{"formula": "rock salt tin monotelluride", "case": "under uniaxial strain of +2% in the [110] direction", "xc": "HISS+SOC", "E_strained − E_unstrained [meV atom⁻¹]": -0.892, "uniaxial stress σ (positive in tension) [GPa]": 0.726}
{"formula": "AlAs4GaIn4P2", "sg": "Cm, #8", "xc": "DFT (PBEsol)", "Voigt–Reuss–Hill shear modulus [GPa]": 32.37, "Hill Young's modulus E_H [GPa]": 82.98, "highest zone-center phonon frequency of the computed cell [cm^-1]": 349.0, "ΔH_mix relative to In2AlPAs2 (P3m1) and In2GaPAs2 (P3m1) [meV atom⁻¹]": 0.808, "ν (Hill average)": 0.282, "Vickers hardness (empirical model) [GPa]": 4.888}
{"formula": "NaLi2Au3C6 (sodium lithium gold carbide)", "sg": "R32, #155", "xc": "MS2", "mean atomic volume [Å^3/atom]": 17.4}
{"formula": "ordered In0.25Al0.75Sb0.5As0.5", "sg": "R3m, #160", "xc": "r2SCAN meta-GGA", "remark": "without LO-TO splitting", "highest Γ-point phonon frequency [cm^-1]": 368}
{"formula": "Ti3C2 (titanium carbide)", "sg": "C2/m, #12", "xc": "DFT (PBEsol)", "mean atomic volume [Å^3/atom]": 11.8}
{"formula": "HgZn2Te3", "sg": "P3m1", "xc": "r2SCAN meta-GGA", "mean atomic volume [Å^3/atom]": 30.8}
{"formula": "intermetallic TiCu2Ga", "sg": "Fm-3m, #225", "xc": "RPA@r2SCAN", "formation energy from the elements [eV atom⁻¹]": -0.27}
{"formula": "MgTaSb (magnesium tantalum antimonide)", "sg": "P4/nmm, #129", "xc": "DFT (PBEsol)", "minimum optical phonon frequency ω_min at the Γ point (imaginary modes negative) [cm^-1]": 42.63}
{"formula": "intermetallic Nb3VAu4Al4", "sg": "C2/m, #12", "xc": "MACE-MPA-0 (machine-learned potential)", "Voigt–Reuss–Hill shear modulus [GPa]": 52.29, "Hill Young's modulus E_H [GPa]": 140.1, "highest zone-center phonon frequency of the computed cell [cm^-1]": 271.4, "ΔH_mix relative to NbAuAl (P63/mmc) and VAuAl (P63/mmc) [meV atom⁻¹]": -0.224, "ν (Hill average)": 0.339, "polycrystalline P-wave velocity [km/s]": 4.569}
{"formula": "Mo2GaC (molybdenum gallium carbide)", "sg": "R3m, #160", "xc": "HSE06 hybrid DFT", "formation energy from the elements [eV atom⁻¹]": -0.15}
{"formula": "InRhF6 (indium rhodium fluoride)", "sg": "R-3, #148", "xc": "r2SCAN meta-GGA", "remark": "doubtful", "m_h* (harmonic average over directions) [m_0]": 5.853}
{"formula": "Zn2PdPt3Si4", "sg": "C2", "xc": "DFT (PBEsol)", "polycrystalline P-wave velocity [km/s]": 4.855, "polycrystalline transverse sound velocity [km/s]": 2.438, "Debye temperature from elastic constants [K]": 324.0}
{"formula": "intermetallic In2Bi", "sg": "P63/mmc, #194", "xc": "r2SCAN+SOC", "mean atomic volume [Å^3/atom]": 29.3}
{"formula": "Hf4InPC2", "sg": "P-6m2", "xc": "HSE06 hybrid DFT", "formation energy from the elements [eV atom⁻¹]": -1.01}
{"formula": "intermetallic Sr2Zn2Al", "sg": "Immm, #71", "xc": "DFT (PBEsol)", "Debye temperature from elastic constants [K]": 255.8}
{"formula": "ZrIn6", "sg": "Fm-3m", "xc": "r2SCAN meta-GGA", "D(E) averaged from about 0.2 eV below to about 0.2 eV above E_F [states/eV per atom]": 0.497}
{"formula": "CaY2SnO6", "sg": "R3", "case": "+4.5% biaxial strain in the (10-10) plane", "xc": "B3PW91", "theoretical bandgap energy [eV]": 5.23}
{"formula": "D03 Ta3W", "sg": "Fm-3m, #225", "xc": "HSE06 hybrid DFT", "D(E) averaged from about 0.2 eV below to about 0.2 eV above E_F [states/eV per atom]": 0.863, "Fermi-surface average of v_F [10⁵ m/s]": 7.213}
{"formula": "ordered Rb0.75K0.25H", "sg": "Pm-3m, #221", "xc": "DFT-LDA", "formation energy from the elements [eV atom⁻¹]": -0.28}
{"formula": "BaIrO2 (barium iridium oxide)", "sg": "Cmcm, #63", "xc": "HSE06 hybrid DFT", "remark": "doubtful: the run may have ended in a false, metastable or unconverged electronic or spin state", "theoretical bandgap energy [eV]": 0.00}
{"formula": "CSe2Ta2", "sg": "R-3m, #166", "xc": "HSE03", "theoretical bandgap energy [eV]": 0.00}
{"formula": "GeHfO3", "sg": "P21/m, #11", "xc": "r2SCAN meta-GGA", "mean atomic volume [Å^3/atom]": 13.5}
{"formula": "PNO", "sg": "I212121", "case": "+0.8% uniaxial strain along [100]", "xc": "r2SCAN+D4", "remark": "without LO-TO splitting", "highest Γ-point phonon frequency [cm^-1]": 1281}
{"formula": "intermetallic RuCu3Al4", "sg": "P4/mmm, #123", "xc": "DFT (PBEsol)", "B_0 [GPa]": 150}